compound; space group; case; theory; remark; substitution energy [eV]
Al3Ir; Pm-3m, cubic; nickel-for-iridium substitution (NiIr), substitution level 1/8; PW91; doubtful: it includes the strain energy of another functional's geometry; 1.07
ordered HfS0.5Se0.75Te0.75; P3m1, trigonal; zirconium-for-hafnium substitution (ZrHf) (site 3 of 4), substitution level 1/12; r²SCAN+D3(BJ); -; -0.13
B3C6PN2; P1, triclinic; sulfur-for-nitrogen substitution (SN) (site 2 of 2), substitution level 1/8; SevenNet-l3i5 (machine-learned potential); -; 2.13
MoN (molybdenum mononitride); P31c, trigonal; carbon-for-nitrogen substitution (CN) (site 2 of 2), substitution level 1/16; r2SCAN; -; 1.08